Computed values

Q: What does PBEsol give for Co₃PtGeSi₃ (space group R3)?
A: The elastic stiffness constant C33 is 350.4 GPa, the elastic stiffness constant C44 is 74.43 GPa, the Poisson's ratio νH in the Hill approximation is 0.338, the aggregate compressional wave velocity VP is 5.881 km/s, the vt (polycrystal) is 2.907 km/s and the elastic Debye temperature θD is 426.8 K.

Q: What does PET-OMat-S (machine-learned potential) give for VNb2Mn3 (space group P4/mmm)?
A: The mean atomic volume is 13.7 Å^3/atom.

Q: What does PBEsol give for CoCr₂SnO₆ (space group R3)?
A: The net spin moment is 0.30 Bohr magnetons per atom.

Q: What does HSE06 give for TiZrGe (space group Ima2) (remark: doubtful: it includes the strain energy of another functional's geometry)?
A: The E_f is -0.69 eV per atom.

Q: What does r²SCAN+D4 give for CuBC₄N₄ (space group P-43m)?
A: The calculated lowest direct band-gap energy E_dir is 3.621 eV.

Task: estimate the PET-OMat-S (machine-learned potential) result for Co₂Fe₃ (space group C2/m) (biaxial ε∥ = -2.4%, (001) plane).
Answer: minimum optical phonon frequency ω_min at the Γ point (imaginary modes negative) 154.5 cm-1

Q: What does PBEsol give for Cu₂NbAs₂ (space group P-3m1)?
A: The E_f is -0.10 eV per atom.

Q: What does MACE-MPA-0 (machine-learned potential) give for Cs₆B₂SO₅ (space group Pm)?
A: The G_VRH is 3.99 GPa, the polycrystalline Young's modulus (Hill) is 10.51 GPa, the ω_max(Γ) of the simulation cell is 1247 cm-1, the formation energy referenced to the P63/m phases of Cs₃BO₃ and Cs₃BS₃ is 11.89 meV per atom, the Poisson's ratio νH in the Hill approximation is 0.316 and the aggregate compressional wave velocity VP is 2.131 km/s.

Q: What does r2SCAN give for Ru₂Ir (space group P-6m2)?
A: The minimum optical phonon frequency ω_min at the Γ point (imaginary modes negative) is 80.68 cm-1.

Q: What does r2SCAN give for WZr₃Se₄Te₄ (space group P3m1) (in the unit cell of WMo₃Se₄Te₄)?
A: The D(E) averaged from about 0.4 eV below to about 0.4 eV above EF is 0.621 states/eV per atom.

Task: estimate the HSE06 result for NaLiK₂S₂ (space group C2).
Answer: calculated lowest direct band-gap energy E_dir 3.326 eV and harmonic mean of the directional hole effective masses 1.025 m_0

Q: What does r2SCAN give for Ca₂HfZrSbP₃ (space group Pm) (4 GPa) (remark: without LO-TO splitting)?
A: The highest phonon wavenumber at q = 0 (without LO–TO splitting) is 336 cm-1.